Simulation summary

DFT-LDA gives a freestanding sheet of rhombohedral VSn2S6 (R-3) (layer count 2) a work function of 6.30 eV.